Calculated properties

InGaZnO4 (R3m) containing 3.1×10²¹ cm⁻³ of W_In defects (25% of In sites), periodically doped crystal, Ga and Zn segregated by layer, neutral dopants, cell held at the pristine r2SCAN size and shape, no spin-orbit interaction by TASK on r2SCAN geometries (remark: not checked against measurements; dopant states pin the Fermi level, so the carrier count is an estimate) -> W character of the CBM 18 %, E_c(minority spin) − E_c(majority spin) -0.025 eV
W-doped In2O3 (Ia-3, 6.25% of In sites substituted, 1.9×10²¹ cm⁻³), uncharged dopants in a regular array, each next to 6 oxygen atoms, r2SCAN lattice as before doping, point symmetry 2 at the dopant, SOC ignored by LAK on r2SCAN geometries (remark: not checked against measurements; another form is close in energy, and other methods may prefer it) -> W character of the CBM 1.9 %, E_c(minority spin) − E_c(majority spin) 0.049 eV
tetragonal SnO2 (P42/mnm) with 6.25% of the Sn atoms replaced by W (1.7×10²¹ cm⁻³), neutral dopants in a periodic supercell, undoped r2SCAN lattice parameters, without SOC by LAK on r2SCAN geometries (remark: not checked against measurements; dopant states pin the Fermi level, so the carrier count is an estimate) -> W character of the CBM 2.9 %, E_c(minority spin) − E_c(majority spin) 0.004 eV